First-principles data

HSE06-D3(BJ)//r2SCAN+rVV10 gives the reaction N-H* + Ru(tmm)(CO)3 → N-Ru(CO)3(tmm·H)* (Ru(tmm)(CO)3 = tricarbonyl(trimethylenemethane)ruthenium) at a full inhibitor layer of pivalic acid (bound by tBuCOOH + NH2* → C5H9O2* + NH3; 3.4 per nm²), less one molecule per cell, on amorphous Si3N4 with surface densities of 4.3 NH2 and 4.3 NH per nm² (1.16 nm² of surface per supercell) (remark: not checked against measurements; from a constrained structure, not a true saddle; its edge-sharing tetrahedra may be unusually reactive; one patch of a glass that a learned potential made; the slab has a lower form) a transition-state level, with the zero of energy at the separated reactants of 1.51 eV, an energy barrier with respect to the adsorbed state of 2.23 eV and an inhibitor-induced shift in transition-state energy (inhibited minus uninhibited surface, each at its best site) of 1.16 eV.
optB88-vdW//r2SCAN+rVV10 predicts that the reaction Ru(tmm)(CO)3 → Ru(tmm)(CO)2* + CO (Ru(tmm)(CO)3 = tricarbonyl(trimethylenemethane)ruthenium) at a full inhibitor layer of methanesulfonic acid (bound by MeSO3H + OH* → CH3SO3* + H2O; 3.4 per nm²), less one molecule per cell, on non-crystalline SiO2 with 4.1 surface OH groups per square nanometer (1.45 nm² of surface per supercell) (remark: not checked against measurements; one patch of a glass that a learned potential made; the slab has a lower form) has a transition-state level, with the zero of energy at the separated reactants of 0.82 eV, an energy barrier with respect to the adsorbed state of 1.88 eV and an inhibitor-induced shift in transition-state energy (inhibited minus uninhibited surface, each at its best site) of 0.11 eV.
r2SCAN+rVV10 predicts that the reaction Ru(PhEt)(Et-chd) → Ru(PhEt)* + Et-chd* (Ru(PhEt)(Et-chd) = (1-ethyl-1,4-cyclohexadiene)(ethylbenzene)ruthenium) at a full inhibitor layer of trimethoxy(propyl)silane (bound by Si(nPr)(OMe)3 → SiC5H13O2* + CH3O*; 1.7 per nm²), less one molecule per cell, on TiN (100), bare (1.78 nm² of surface per supercell) (remark: not checked against measurements; from a constrained structure, not a true saddle; the top may be a constrained point on the way into the layer) has a transition-state level, with the zero of energy at the separated reactants of 0.00 eV and an inhibitor-induced shift in transition-state energy (inhibited minus uninhibited surface, each at its best site) of -0.11 eV.
rev-vdW-DF2//r2SCAN+rVV10 predicts that the reaction O-H* + HfCp(NMe2)3 → O-Hf(C5H5)(NMe2)2* + HNMe2 (HfCp(NMe2)3 = (cyclopentadienyl)tris(dimethylamido)hafnium) at a full inhibitor layer of ethanethiol (bound by EtSH + OH* → C2H5S* + H2O; 3.3 per nm²), less one molecule per cell, on non-crystalline HfO2 with 6.7 surface OH groups per square nanometer (1.19 nm² of surface per supercell) (remark: not checked against measurements; a lower path may exist; one patch of a glass that a learned potential made) has a transition-state level, with the zero of energy at the separated reactants of 0.42 eV, an energy barrier with respect to the adsorbed state of 1.49 eV and an inhibitor-induced shift in transition-state energy (inhibited minus uninhibited surface, each at its best site) of 1.82 eV.
r2SCAN+rVV10 gives the reaction Ru(EtCp)(NC4H4) → Ru(EtCp)* + NC4H4* (Ru(EtCp)(NC4H4) = (ethylcyclopentadienyl)(pyrrolyl)ruthenium) at a full inhibitor layer of (dimethylamino)trimethylsilane (bound by SiMe3(NMe2) → SiC5H14N* + ½ H2; 1.9 per nm²), less one molecule per cell, on clean Ru(0001) (1.57 nm² of surface per supercell) (remark: not checked against measurements; from a constrained structure, not a true saddle) a transition-state level, with the zero of energy at the separated reactants of -1.36 eV, an energy barrier with respect to the adsorbed state of 0.90 eV and an inhibitor-induced shift in transition-state energy (inhibited minus uninhibited surface, each at its best site) of 2.24 eV.
optB88-vdW//r2SCAN+rVV10 gives the reaction [C5H7O2]* + MoF6 → F* + [C5H7O2]MoF5* at a full inhibitor layer of acetylacetone (enol) (bound by Hacac → C5H7O2* + ½ H2; 2.7 per nm²) on clean W(110) (1.48 nm² of surface per supercell) (remark: not checked against measurements; from a constrained structure, not a true saddle; its electronic state is in doubt) a transition-state level, with the zero of energy at the separated reactants of -0.17 eV.
rev-vdW-DF2//r2SCAN+rVV10 gives the reaction Hf(MeCp)2Me(OMe) → Hf(MeCp)2(OMe)* + Me* (Hf(MeCp)2Me(OMe) = methoxo(methyl)bis(methylcyclopentadienyl)hafnium) at a full inhibitor layer of acetic acid (bound by AcOH → C2H3O2* + ½ H2; 6.7 per nm²) on clean Cu(111) (1.48 nm² of surface per supercell) (remark: not checked against measurements; a higher saddle may lie on the way; a lower path may exist; an unconfirmed saddle; its electronic state is in doubt; the inhibitors move aside, over an unknown barrier) a transition-state level, with the zero of energy at the separated reactants of 2.37 eV, an energy barrier with respect to the adsorbed state of 2.89 eV and an inhibitor-induced shift in transition-state energy (inhibited minus uninhibited surface, each at its best site) of 2.66 eV.
r2SCAN+rVV10 gives the reaction Mo(CO)6 → Mo(CO)5* + CO* at a full inhibitor layer of pivalic acid (bound by tBuCOOH → C5H9O* + O* + ½ H2; 2.6 per nm²) on bare Mo(110) (1.54 nm² cell) (remark: not checked against measurements) a transition-state level, with the zero of energy at the separated reactants of 2.14 eV, an energy barrier with respect to the adsorbed state of 2.59 eV, an inhibitor-induced shift in transition-state energy (inhibited minus uninhibited surface, each at its best site) of 7.45 eV and a final-state energy with products adsorbed, relative to reactants at infinite separation of -0.40 eV.
HSE06-D3(BJ)//r2SCAN+rVV10 predicts that the reaction HBpin → B(pin)* + H* (HBpin = pinacolborane) on non-crystalline Al2O3 with 7.2 surface OH groups per square nanometer (1.11 nm² of surface per supercell) (remark: r2SCAN+rVV10 missed its lab check on barriers; one patch of a glass that a learned potential made; the slab has a lower form) has a transition-state level, with the zero of energy at the separated reactants of -0.51 eV.